GaN, layered hexagonal, buckling suppressed by constraint, cation-site dopants Zn (16.7%) and Zr (16.7%) (clamped to the wurtzite phase's (0001) plane at -2% biaxial strain, one quasi-random Ga32Zn8Zr8N48 cell) was studied in r2SCAN+rVV10, where its average AIM (Bader) charge of Ga equals 1.66 e, its average AIM (Bader) charge of Zn equals 1.08 e, its average AIM (Bader) charge of Zr equals 2.31 e and its average AIM (Bader) charge of N equals -1.68 e.

GaN, layered hexagonal, buckling suppressed by constraint, cation-site dopants Zn (16.7%) and Si (16.7%) (clamped to the wurtzite phase's (0001) plane at -2% biaxial strain, one quasi-random Ga32Zn8Si8N48 cell) was studied in r2SCAN+rVV10, where its average AIM (Bader) charge of Ga equals 1.67 e, its average AIM (Bader) charge of Zn equals 1.11 e, its average AIM (Bader) charge of Si equals 3.15 e and its average AIM (Bader) charge of N equals -1.82 e.

Within r2SCAN+rVV10, Mg+Sn co-substituted GaN in the zinc blende structure (cation site fractions: Mg 25%, Sn 25%) (stress-free, one quasi-random Ga24Mg12Sn12N48 cell) is found to have an average AIM (Bader) charge of Ga of 1.63 e, an average AIM (Bader) charge of Sn of 1.98 e, an average AIM (Bader) charge of Mg of 1.69 e and an average AIM (Bader) charge of N of -1.73 e.

GaN, layered hexagonal, buckling suppressed by constraint, cation-site dopants Mg (16.7%) and Si (16.7%) (clamped to the wurtzite phase's (0001) plane at -2% biaxial strain, one quasi-random Ga32Mg8Si8N48 cell) was studied in r2SCAN+rVV10, where its average AIM (Bader) charge of Ga equals 1.67 e, its average AIM (Bader) charge of Mg equals 1.70 e, its average AIM (Bader) charge of Si equals 3.14 e and its average AIM (Bader) charge of N equals -1.92 e.

Within r2SCAN+rVV10, zinc blende GaN with Be on 4.17% of the cation sites and Si on 4.17% of the cation sites (stress-free, one quasi-random Ga44Be2Si2N48 cell) is found to have an average AIM (Bader) charge of Ga of 1.65 e, an average AIM (Bader) charge of Si of 3.14 e, an average AIM (Bader) charge of Be of 1.73 e and an average AIM (Bader) charge of N of -1.72 e.

Within r2SCAN+rVV10, zinc blende GaN with Mg on 6.25% of the cation sites and Mo on 2.08% of the cation sites (stress-free, one quasi-random Ga44Mg3MoN48 cell) is found to have an average AIM (Bader) charge of Ga of 1.65 e, an average AIM (Bader) charge of Mg of 1.69 e, an average AIM (Bader) charge of Mo of 2.25 e and an average AIM (Bader) charge of N of -1.66 e.

Within r2SCAN+rVV10, Ga-substituted polar orthorhombic Hf0.75Zr0.25O2 with Ga on 12.5% of cation sites and 3.12% of the O sites vacant to compensate it (stress-free, one quasi-random Hf21Zr7Ga4O62 cell) is found to have an average AIM (Bader) charge of Ga of 2.01 e, an average AIM (Bader) charge of Hf of 2.72 e, an average AIM (Bader) charge of Zr of 2.69 e and an average AIM (Bader) charge of O of -1.35 e.